Computed values

compound & symmetry & system & functional & remark & result & observed \\
\hline
4H-SiC & P63mc & - & LDA & - & calculated lowest direct band-gap energy E_dir 3.307 eV & SiC (cubic, F-43m): smallest direct gap 6.0 eV (300 K) \\
In2AlAs3 & I-4m2 & - & PBE & - & a 4.260 Å; lattice constant c 18.13 Å; ρ 4.860 g/cc; average nearest-neighbour interatomic distance 2.587 Å & - \\
cubic GaP (gallium(III) phosphide) & F-43m & on the lattice of GaAs & RPBE+D3 & - & Poisson's ratio from the Hill-averaged bulk and shear moduli 0.133; polycrystalline longitudinal sound velocity 5.377 km/s; transverse acoustic velocity v_T in polycrystalline form 3.499 km/s; elastic-constant Debye temperature T_D 398.1 K & unstrained GaP (F-43m): longitudinal speed of sound 6.3 km/s, transverse speed of sound 3.75 km/s; unstrained GaP (sphalerite, F-43m): Debye temperature 446 K; unstrained GaP (zincblende, F-43m): Poisson's ratio 0.307 \\
monoclinic Mg4HfSiO8 & C2/m & at 4 GPa & PBE & - & cell volume per atom 10.7 Å^3/atom & - \\
MgMn2Se3 & Cmcm & - & PET-OMat-S (machine-learned potential) & - & cell volume per atom 20.5 Å^3/atom & - \\
hexagonal ZrWB4 & P-6m2 & - & r²SCAN & doubtful: it includes the strain energy of another functional's geometry & ΔH_f -0.50 eV/atom & - \\
hexagonal MgY2C2 & P-6m2 & on the lattice of MgSc2C2 & PBE & - & electronic density of states near the Fermi level (within about 0.2 eV) 0.040 states/eV per atom & - \\
Cu2Al3 & P-3m1 & -1.6% biaxial strain in the (0001) plane & LDA & - & electronic density of states near the Fermi level (within about 0.2 eV) 0.237 states/eV per atom; E(ε) − E(0) 6.499 meV per atom; average in-plane stress (σ_xx + σ_yy)/2 (tensile > 0) -4.790 GPa & - \\